Calculations on a B atom (bonded to 3 F, and to O of the surface) of intact adsorbed BF3 on fluorinated monoclinic HfO2(001), with 7.6 bridging F per nm² (coverage 0.95 per nm²) with r2SCAN ΔSCF on r2SCAN+rVV10 geometries (remark: its lab check passed, but had no case like this; one of several forms of this termination; the surface is metastable, as it has a lower form) yield a B 1s core ionization energy (relative to the vacuum level of the surface with no adsorbate, calibrated using one experimental peak) of 200.20 eV. Calculations on an added B atom (bonded to 1 O at 1.33 Å and 2 Si at 2.04 to 2.05 Å; 1.1 Å into the Si from the interface) at a Si dangling bond (backed by two Si and one O) with B in place of the Si (charge 0; 1.1 Å into the Si from the interface) in a stack of HfO2 on Si(001) with PBEsol ΔSCF on HSE06 geometries (remark: atoms' shifts narrowly missed their lab check; one small model of the interface) yield a B 1s peak position in binding energy (zero at the Si VBM, one-point experimental calibration) of 190.05 eV. Calculations on a B atom (bonded to 3 Cl, and to O of the surface) of intact adsorbed BCl3 on hydroxylated (0001) surface of wurtzite ZnO with 5.6 bridging OH groups per nm² (coverage 0.92 per nm²) with r2SCAN ΔSCF on r2SCAN+rVV10 geometries (remark: its lab check passed, but had no case like this; the slab has an unscreened polarization field; the slab's own field lowers the top's lines by roughly 0.2 eV against the substrate's; at best metastable, as a reacted form is lower; a bond of the surface opens) yield a B 1s core ionization energy (relative to the vacuum level of the surface with no adsorbate, calibrated using one experimental peak) of 195.39 eV. Calculations on a B atom (bonded to 3 H, and to Si and 2 Ti of the surface) of intact adsorbed BH3 on clean C54 TiSi2(001) surface (coverage 0.64 per nm²) with r2SCAN ΔSCF on r2SCAN+rVV10 geometries (remark: its lab check passed, but had no case like this; the thin slab distorts; the surface is metastable, as it has a lower form; a bond of the surface opens) yield a BE(B 1s) relative to the Fermi edge with single-line experimental calibration of 188.03 eV. With r2SCAN ΔSCF on r2SCAN+rVV10 geometries, we obtain for a B atom (in BCl2; bonded to 2 Cl, and to C of the surface) of reacted BCl3 (split into BCl2 (on C and Si) and Cl (on Si)) on 4H-SiC (11-20), clean (coverage 0.93 per nm²) (remark: its lab check passed, but had no case like this; other products may be lower; less sure, as electrons probably drifted into a level that the hole pulls down) a B 1s core ionization energy (relative to the vacuum level of the surface with no adsorbate, calibrated using one experimental peak) of 196.98 eV. With r2SCAN ΔSCF on HSE06 geometries, we obtain for an added B atom (bonded to 3 N at 1.46 to 1.50 Å; 6.6 Å into the amorphous Si3N4 from the interface) at a Si dangling bond (backed by three N) with B in place of the Si (charge 0; 6.6 Å into the amorphous Si3N4 from the interface) in a stack of SiO2 on Si3N4 (remark: atoms' shifts narrowly missed their lab check; one small model of the interface) a B 1s core-level binding energy referenced to the a-Si3N4 VBM (calibrated against one experimental line) of 190.27 eV. With r2SCAN ΔSCF on r2SCAN+rVV10 geometries, we obtain for a B atom (bonded to 4 H, and to Si of the surface) of intact adsorbed BH3 on H-terminated Si(111) (one H per top-layer Si atom) (coverage 0.87 per nm²) (remark: its lab check passed, but had no case like this) a B 1s core ionization energy (relative to the vacuum level of the surface with no adsorbate, calibrated using one experimental peak) of 192.94 eV. Calculations on a B atom (in B2H5; bonded to 4 H and B) of reacted B2H6 (split into B2H5 (on O) and H (on Ga)) on bare β-Ga2O3 (010) surface (coverage 0.73 per nm²) with HSE06 ΔSCF on r2SCAN+rVV10 geometries (remark: its lab check passed, but had no case like this; the surface is metastable, as it has a lower form; other products may be lower) yield a B 1s core ionization energy (relative to the vacuum level of the surface with no adsorbate, calibrated using one experimental peak) of 195.33 eV. Calculations on a B atom (in B2H6; bonded to 4 H, and to Cu of the surface) of reacted B2H6 (rearranged) on bare Cu2O(111) (coverage 0.81 per nm²) with HSE06 ΔSCF on r2SCAN+rVV10 geometries (remark: its lab check passed, but had no case like this; another termination may be more stable; the surface is metastable, as it has a lower form; includes a rearrangement of the slab; other products may be lower) yield a B 1s core ionization energy (relative to the vacuum level of the surface with no adsorbate, calibrated using one experimental peak) of 193.59 eV.